DFT results

Calculations on orthorhombic LaZrCu (space group Cmcm) with r2SCAN yield a calculated band gap of 0.00 eV.